Calculated properties

Mg$_{3}$BaSiN$_{4}$ [P-1, triclinic] / r²SCAN / D$_{calc}$ 4.05 g/cm^3 / cohesive energy (E$_{coh}$) 4.52 eV/atom
Rb2MnCl5 [Cmc21] / r2SCAN+U / D$_{calc}$ 2.67 g/cm^3 / E$_{compound}$ − E$_{competing}$ phases 8 meV/atom
BeTi [Pm-3m, cubic] / r2SCAN+rVV10 / D$_{calc}$ 3.78 g/cm^3 / E$_{compound}$ − E$_{competing}$ phases 26 meV/atom / cohesive energy (E$_{coh}$) 4.56 eV/atom / electronic density of states at the Fermi level N(E$_{F}$) 0.24 per eV per atom
Bi$_{2}$Zn$_{3}$ [Ia-3, cubic], spin polarization neglected / r²SCAN / D$_{calc}$ 7.50 g/cm^3 / cohesive energy (E$_{coh}$) 1.61 eV/atom / electronic density of states at the Fermi level N(E$_{F}$) 0.212 per eV per atom
Sn$_{2}$NiGd$_{2}$Li$_{3}$ [Pn-3m, cubic] / r²SCAN / D$_{calc}$ 7.02 g/cm^3 / E$_{compound}$ − E$_{competing}$ phases 96 meV/atom / cohesive energy (E$_{coh}$) 3.49 eV/atom / electronic density of states at the Fermi level N(E$_{F}$) 0.28 per eV per atom
ScRhPd8 [Amm2] / GGA-PBE / D$_{calc}$ 10.69 g/cm^3 / E$_{compound}$ − E$_{competing}$ phases 29 meV/atom / cohesive energy (E$_{coh}$) 4.26 eV/atom / electronic density of states at the Fermi level N(E$_{F}$) 1.30 per eV per atom
K2MoTeF5 [P-1] / r2SCAN+U / D$_{calc}$ 3.57 g/cm^3 / E$_{compound}$ − E$_{competing}$ phases 78 meV/atom
VScAg$_{2}$S$_{4}$ [Pmma, orthorhombic] / r²SCAN / D$_{calc}$ 4.27 g/cm^3 / E$_{compound}$ − E$_{competing}$ phases 32 meV/atom / cohesive energy (E$_{coh}$) 4.37 eV/atom